1. rhombohedral Sc₃Fe₂Ru₆Ni in R-3m: PBEsol (remark: doubtful) magnetic moment per atom 0.31 μB/atom
2. gamma′-Ni3Al in Pm-3m: r2SCAN magnetic moment per atom 0.22 μB/atom [experimental value: saturation moment per atom = 0.0575 μB (L12)]
3. tetragonal MnNi₅Pd₂ in I4/mmm, at the lattice parameters of MnNi₅Cu₂: BEEF-vdW magnetic moment per atom 0.71 μB/atom
4. tetragonal Sr₂NiO₂Br₂ in I4/mmm, AFM, alternating (101) planes: r²SCAN+D3(BJ) magnetic moment per atom 0.00 μB/atom
5. orthorhombic Fe₅CoAl₂ in Pbam: LAK magnetic moment per atom 1.86 μB/atom
6. tetragonal Ru₄Ni₅ in I4/mmm, at the lattice parameters of Ru₄Ir₅: r2SCAN magnetic moment per atom 0.64 μB/atom
7. orthorhombic Fe₇Ni in Pmmm, biaxially strained by -2.25% in the (001) plane: r2SCAN magnetic moment per atom 2.45 μB/atom
8. tetragonal iron monoboride (FeB) in I4₁/amd, pressure: 10 GPa: r2SCAN magnetic moment per atom 1.02 μB/atom [experimental value: FeB (Pnma) at ambient pressure: saturation moment per atom = 0.56 μB (extrapolated to 0 K)]